Q: What does DFT-HSE06 give for SrMnAsF (114) [P4/nmm, no. 129] (outermost layer As, subsurface Sr, from the bulk band edges)?
A: The electron affinity (EA) is 2.13 eV.

Q: What does DFT-HSE06 give for CrMoO₄F (100) [P4/nmm, no. 129] (outermost layer O, subsurface CrMoO₂F, from the bulk band edges)?
A: The electron affinity (EA) is 4.64 eV.

Task: estimate the r2SCAN+rVV10 result for TlCdBr₃ (001) [Pnma, no. 62] (outermost layer Br, subsurface Tl, from the bulk band edges).
Answer: electron affinity (EA) 3.21 eV

Task: estimate the DFT-HSE06 result for ZnBeSe₂ (301̄) [Cm, no. 8] (outermost layer Se, subsurface Zn₂Be₂Se₃, from the bulk band edges).
Answer: electron affinity (EA) 2.75 eV

Task: estimate the DFT-HSE06 result for BaCu₂SnSe₄ (010) [Ama2, no. 40] (outermost layer Se, subsurface 2 Ba, from the bulk band edges).
Answer: electron affinity (EA) 2.52 eV

Task: estimate the DFT-r2SCAN result for Pd₂US₄ (101) [I4₁/a, no. 88] (outermost layer S, subsurface 3 Pd, from the bulk band edges).
Answer: electron affinity (EA) 4.85 eV

Q: What does DFT-HSE06 give for Ba₃Al₂As₄ (011) [Pnma, no. 62] (outermost layer Ba, subsurface As, from the bulk band edges)?
A: The electron affinity (EA) is 1.32 eV.

Task: estimate the DFT-HSE06 result for the (112) surface of SrPdF4 [I4/mcm] (ending in F over 2 F, from the bulk band edges).
Answer: electron affinity (EA) 4.43 eV

Task: estimate the DFT-HSE06 result for SrNiRuO₆ (001) [C2, no. 5] (outermost layer half a layer of Sr, subsurface 3 O, from the bulk band edges).
Answer: electron affinity (EA) 3.02 eV

Task: estimate the DFT-r2SCAN result for BeCdSn₂P₄ (001) [I4̄, no. 82] (outermost layer half a layer of P, subsurface CdSn, from the bulk band edges).
Answer: electron affinity (EA) 4.21 eV

Task: estimate the DFT-r2SCAN result for Mg₂Sn₃O₈ (213̄0) [P6₃mc, no. 186] (outermost layer O, subsurface half a layer of O and Sn₂O₂, from the bulk band edges).
Answer: electron affinity (EA) 4.03 eV

Q: What does DFT-r2SCAN give for PdAu₂F₈ (111̄) [P2₁/c, no. 14] (outermost layer half a layer of F, subsurface F (out of AuF), Au (out of AuF), half a layer of F and F, from the bulk band edges)?
A: The electron affinity (EA) is 6.99 eV.